Calculated properties

| formula | space group | case | theory | magnetic moment [μ_B/atom] |
|---|---|---|---|---|
| orthorhombic MnGaAlO4 | Imma | - | PBE+U | 0.00 |
| orthorhombic ordered MnP0.5As0.5 | Pmc21 | (001) plane strained biaxially by -0.75% | DFT-PBE | 0.77 |
| rutile NiF2 | P42/mnm | (001) plane strained biaxially by +0.8% | DFT-PBEsol | 0.00 |
| tetragonal Co3Ag3Sb2 | P4mm | - | DFT-PBEsol | 0.47 |